With transition-state theory on optB88-vdW//r²SCAN+rVV10, we obtain for the reaction [C2H3O2]* + Hf(NO3)4 → NO3* + [C2H3O2]Hf(NO3)3 at a full inhibitor layer of acetic acid (bound by AcOH + NH2* → C2H3O2* + NH3; 4.3 per nm²), less one molecule per cell, on amorphous Si3N4 with 4.3 NH2 and 4.3 NH per 100 Å² of surface (lateral cell area 1.16 nm², under 10 Pa of gas) (remark: not checked against measurements; from a constrained structure, not a true saddle; its edge-sharing tetrahedra may be unusually reactive; one patch of a glass that a learned potential made; the slab has a lower form; with estimated vibrations) a log10 of the net rate per site in s⁻¹ at 150 °C, ignoring competing reactions of -12.5, a log10 of the net rate per site in s⁻¹ at 250 °C, ignoring competing reactions of -9.7 and a log10 of the net rate per site in s⁻¹ at 350 °C, ignoring competing reactions of -8.7. With a collision-limit estimate on ωB97M-V//PBE0-D3(BJ), we obtain for the gas-phase reaction GaH2(NH2) → GaH(NH2) + H (remark: not checked against measurements) an upper-bound log10 k(p→∞) at 200 °C, with k in s⁻¹ of -20.7, an upper-bound log10 k(p→∞) at 300 °C, with k in s⁻¹ of -14.1 and an upper-bound log10 k(p→∞) at 400 °C, with k in s⁻¹ of -9.5. With B2GP-PLYP-D3(BJ)//ωB97X-D3(BJ), we obtain for the gas-phase electron–POCl collision process yielding the PO⁺ fragment ion, a neutral Cl atom and 2 free electrons (remark: not checked against measurements) a thermodynamic threshold energy at 0 K of 12.04 eV. Calculations on a C atom (bonded to F, and to 3 Ru of the surface) of intact adsorbed CF on bare Ru(0001) (coverage 0.99 per nm²) with RPBE ΔSCF on r²SCAN+rVV10 geometries (remark: not checked against measurements) yield a C 1s binding energy shift relative to C bonded to 4 H in gas-phase CH4, with the work function of the adsorbate-free surface added of -1.09 eV. Calculations on the gas-phase reaction VCl3(SMe) → VCl3 + SMe with ωB97M-V//PBE0-D3(BJ) (remark: not checked against measurements; unsure, as CCSD(T) disagrees) yield a BDE_298 of 192.9 kJ/mol, a Gibbs free energy change of the reaction at 298 K and 1 bar of 144 kJ/mol, a Gibbs free energy change of the reaction at 500 K and 1 bar of 110 kJ/mol and a Gibbs free energy change of the reaction at 700 K and 1 bar of 76 kJ/mol. Calculations on Zr vacancy in freestanding monolayer 1T-ZrSe2 with dielectric-dependent range-separated hybrid r²SCAN yield a favoured charge state q for EF in the middle of the gap of 0.00 e, a highest accessible stable charge state q of 2 e and a minimum stable defect charge q_min of -2 e. Calculations on the band of the rock of CH3 bonded to Si (the highest in wavenumber of 3 such; 3 modes per cell) at the reacting site after the step Si-H* + SiMe3(NMe2) → Si-SiMe3* + HNMe2 on 4H-SiC(0001), with one H on each top Si atom (1.0 nm² cell) with DFT (PBEsol) (remark: not checked against measurements; the product may have lower forms; rough, from few k-points) yield an IR intensity per cell summed over both in-plane directions of 200 km/mol. Calculations on a defect pair of the H interstitial and a Si substitutional on In in bixbyite In2O3 (charge +2, on the In site with 6 O at 2.13 to 2.23 Å, atom: Si with 4 O at 1.67 to 1.69 Å, part of the defect) with PBEsol ΔSCF on r²SCAN geometries (remark: such values missed their lab check; the frozen core may make Si's shifts 10 to 20% too large) yield a Si 2p XPS chemical shift vs. Si on the In site (q = +1) of -0.13 eV. Calculations on w-AlN ((0001)-oriented film, +2% biaxial strain) with HSE06 on r²SCAN+rVV10 geometries (remark: this method missed its lab check) yield a calculated energy gap of 5.20 eV. Calculations on a defect pair of the Ga vacancy and a B substitutional on Ga in GaN (charge -1, spin 1, about C1 symmetry, nucleus: N with 1 B at 1.60 Å and 2 Ga at 1.99 to 2.00 Å, with the most spin) with r²SCAN on HSE06 geometries (remark: in a test radical the isotropic part was over 25% off the all-electron value) yield an a_iso(¹⁴N) of 30.4 MHz and a nitrogen-14 anisotropic hyperfine parameter (A∥ − a)/2 of 19.1 MHz. With rev-vdW-DF2//r²SCAN+rVV10, we obtain for the reaction Al* + 3 F* + Zn(C2H5)2(g) → Al vacancy + AlF2(C2H5)(g) + ZnF(C2H5)(g) at a top Al atom (originally bonded to 3 O and 3 F) on fluorinated α-Al2O3(0001) with 15.3×10¹⁴ F/cm² (in-plane supercell area: 1.37 nm2) (remark: r2SCAN+rVV10 missed its lab check on which materials etch) a ΔE_overall per atom removed of 4.50 eV. With r²SCAN+rVV10//rev-vdW-DF2, we obtain for adsorbed COOH on the Ru/Si-terminated (110) surface of CsCl-type RuSi (remark: the same calculation in rev-vdW-DF2 missed its lab check) a ΔEf (vs. H2O(g), CH4(g), H2(g)) of 1.72 eV.